compound & space group & system & method & remark & result \\
\hline
WSeTe & - & neutral Te vacancy (V_Te) in a sheet, 36-atom cell & DFT-PBEsol & doubtful & electron affinity χ 3.86 eV \\
Zr2HfGeO8 & I-4, tetragonal & substitutional N impurity at the O site (N_O) (3-fold site), 1 in 16 & MACE-MPA-0 (machine-learned potential) & - & substitution energy 5.16 eV \\
titanium tin selenide TiSnSe4 & P2/m, monoclinic & sheet, 1 layer & PET-OMat-S (machine-learned potential) & doubtful: it includes the strain energy of another functional's geometry & E_f -0.67 eV per atom \\
(11-20)-oriented Ga3PAsSb surface & P3m1, trigonal & 6.1 Å film & DFT-PBEsol & - & mean distance to the closest neighbouring atom 2.430 Å; geometric slab thickness excluding atomic radii 4.936 Å; shortest interatomic distance 2.326 Å \\
Ga2TeSe & - & sheet & DFT-PBE & doubtful & electron affinity χ 4.34 eV \\
(110)-oriented VGeSi surface & F222, orthorhombic & 8.2 Å film & DFT-PBE & - & electron work function 4.31 eV \\
tungsten titanium oxide WTiO4 & Imm2, orthorhombic & - & DFT-PBEsol & - & a 3.998 Å; b 6.547 Å; unit cell dimension c 7.357 Å; calculated density 5.101 g cm⁻³; mean distance to the closest neighbouring atom 1.872 Å; shortest interatomic distance 1.831 Å \\
Sn3GeS8 & P2/m, monoclinic & sheet, 1 layer & PBE0@PBE & - & ionization potential (IP) 7.58 eV \\